DFT results

Calculations on Cs2CeBr6 (space group P-31m, trigonal) with HSE yield a calculated least direct gap of 2.66 eV. With HSE, we obtain for Cd6Ti6TeO20 (space group P1, triclinic) a calculated least direct gap of 3.43 eV and a calculated band gap with spin-orbit coupling of 3.33 eV. Calculations on SrCuSb (space group P63/mmc, hexagonal) with r2SCAN+rVV10 yield a calculated least direct gap of 0.77 eV. With HSE, we obtain for CaPb2F6 (space group I4/mmm, tetragonal) a calculated least direct gap of 6.09 eV. With HSE, we obtain for Sb2O2(SO4) (space group C2, monoclinic) a calculated least direct gap of 5.34 eV. Calculations on Na2Ca3AgSb3 (space group Amm2, orthorhombic) with HSE yield a calculated least direct gap of 1.30 eV, a density of 4.28 g/cm³ and an energy above competing phases of -5 meV/atom. With HSE, we obtain for PbSn2GeS4 (space group Pmc21, orthorhombic) a calculated least direct gap of 1.90 eV. With HSE, we obtain for Mg2ZnTeO6 (space group R3) a calculated least direct gap of 4.44 eV, a density of 5.24 g/cm³ and an energy above competing phases of 32 meV/atom. Calculations on NaCaN (space group P4/nmm) with r²SCAN yield a calculated least direct gap of 1.69 eV. With r2SCAN+rVV10, we obtain for Ag2PbSnTe3 (space group Pnma) a calculated least direct gap of 0.67 eV. Calculations on Tl2PbW2O8 (space group R-3m) with HSE yield a calculated least direct gap of 4.57 eV. With HSE, we obtain for CuBe2BTe4 (space group I-4, tetragonal) a calculated least direct gap of 1.97 eV. With HSE, we obtain for SbClF2 (space group P21/m, monoclinic) a calculated least direct gap of 5.25 eV. Calculations on NH4OF5 (space group C2, monoclinic) with HSE yield a calculated least direct gap of 5.40 eV. Calculations on LiSiS (space group P-3m1, trigonal) with HSE yield a calculated least direct gap of 1.54 eV. Calculations on Rb2NaBN2 (space group I4/mmm) with HSE yield a calculated least direct gap of 1.50 eV. With HSE, we obtain for K2PtCl4 (space group P4/mmm, tetragonal) a calculated least direct gap of 3.42 eV. Calculations on NaAg3O2 (space group Ibam) with HSE yield a calculated least direct gap of 1.78 eV. Calculations on LiSc(SO4)2 (space group R3) with HSE yield a calculated least direct gap of 6.77 eV. With HSE, we obtain for TiSnO4 (space group I-4m2) a calculated least direct gap of 4.34 eV. With HSE, we obtain for GaNbO4 (space group C2/m, monoclinic) a calculated least direct gap of 5.42 eV. Calculations on HgSi6O12 (space group R-3, rhombohedral) with HSE yield a calculated least direct gap of 5.74 eV. Calculations on SrGeB2O6 (space group P1) with HSE yield a calculated least direct gap of 6.58 eV. Calculations on (NOF2)(BF4) (space group Cm, monoclinic) with optB86b-vdW yield a calculated least direct gap of 1.85 eV.